## moganite (SiO2) (space group C2/c)
DD-PBE0 results
theoretical band gap: 10.36 eV
experimental value: SiO2 (phase not stated): band gap = 8.8 eV

## CaMgSe2 (space group P4/mmm), -1.5% biaxial strain parallel to (100)
MN15-L results
theoretical band gap: 2.35 eV

## Li2RaSnSe4 (space group I-42m)
HSE06 results
theoretical band gap: 2.73 eV

## Au4SnSiS6 (space group Cm)
GW (G0W0@r2SCAN) results
theoretical band gap: 2.22 eV

## CaRu2S5O (space group Cm)
HSE06 results
theoretical band gap: 0.00 eV

## AgTlTe (space group Pnma)
HSE06 results
theoretical band gap: 1.17 eV

## In3GaP3As (space group Amm2), +2% biaxial strain parallel to (001)
DD-r2SCANH results
theoretical band gap: 1.10 eV

## Cd3SnSe2Te2 (space group Fmm2)
HSE06 results
theoretical band gap: 0.00 eV

## SnZnTe2 (space group P3m1)
PBE0-1/3 results
theoretical band gap: 1.44 eV

## Au3AsTe4 (space group I-42m), +1.5% biaxial strain parallel to (001)
PBEsol results
theoretical band gap: 0.00 eV

## TaAs (space group P-6m2)
vdW-DF3-opt2 results
theoretical band gap: 0.00 eV

## NbCo4Al (space group F-43m), +1.5% uniaxial strain along [001]
SG4 results
theoretical band gap: 0.00 eV

## AgAl7 (space group Pmmm)
PBEsol results
theoretical band gap: 0.00 eV

## Hf3ZrN3 (space group R3m)
HSEsol results
theoretical band gap: 0.00 eV

## Mo2GaC (space group R-3m), using the Cr2GaC cell parameters
HSE06 results
theoretical band gap: 0.00 eV
experimental value: unstrained Mo2GaC (MAX phase): band gap = 0 eV (a metal, no gap)

## KBiF6 (space group P312)
HISS results
theoretical band gap: 7.12 eV

## Sc2ZnSi2 (space group P4/mbm)
HSEsol results
theoretical band gap: 0.00 eV

## Y2AgSi (space group Amm2)
LDA results
theoretical band gap: 0.00 eV

## SnGeSSe (space group Cm)
CAM-B3LYP results
theoretical band gap: 2.67 eV

## Ca3AgAl3Sn2 (space group P-62m)
rSCAN results
theoretical band gap: 0.00 eV

## CdHg2Zn2Se5 (space group I-4m2)
HSE03 results
theoretical band gap: 0.78 eV

## InAl3P3As (space group Pmm2)
HSE06 results
theoretical band gap: 2.08 eV

## Zr3P4 (space group R-3m)
HSE06 results
theoretical band gap: 0.00 eV

## Ca3Hf2PbO9 (space group P-3m1)
HSE06 results
theoretical band gap: 4.57 eV

## KLuO2 (space group R3m)
HSE06 results
theoretical band gap: 5.38 eV

## CoRh2Ni (space group I-4m2)
AM05 results
theoretical band gap: 0.00 eV

## YInSe3 (space group R3c)
r2SCAN results
theoretical band gap: 1.43 eV

## Zr3B4 (space group Immm), using the Ti3B4 cell parameters
SG4 results
theoretical band gap: 0.00 eV

## PdPtSn2S8 (space group P-1)
HSE06+D3(BJ) results
theoretical band gap: 1.05 eV

## Zn3SSeTe (space group Cm)
B1WC results
theoretical band gap: 1.98 eV

## Ba2La2NaAgS6 (space group Amm2)
HSE06 results
theoretical band gap: 2.84 eV

## MgZn5Te6 (space group P3m1), +0.8% biaxial strain in the (10-10) plane
TPSSh results
theoretical band gap: 2.02 eV